Computed values

compound  case  method  energy of the S = 0 state relative to the S = 1 state [kJ/mol]
gaseous Ni(thd)2(phen)  from the P-1 polymorph, 2 formula units per primitive cell, treated with an ordered model of its disorder  r2SCAN on an unrelaxed geometry taken from a crystal  169